With LAK, we obtain for Al$_{4}$Zr$_{5}$ in No. 193 (after r2SCAN structural relaxation) a (ρ₀λ)_a, constant mean free path of 30.3 ×10⁻¹⁶ Ω m², a ρλ along the c axis at constant λ of 11.6 ×10⁻¹⁶ Ω m² and a ρ×λ figure of merit (constant mean free path, from the isotropic average of the conductivity tensor) of 19.7 ×10⁻¹⁶ Ω m².
Calculations on body-centered cubic elemental rubidium (after r2SCAN structural relaxation) with r2SCAN + spin-orbit coupling yield a ρ₀λ figure of merit in the constant-mean-free-path approximation of 26.4 ×10⁻¹⁶ Ω m².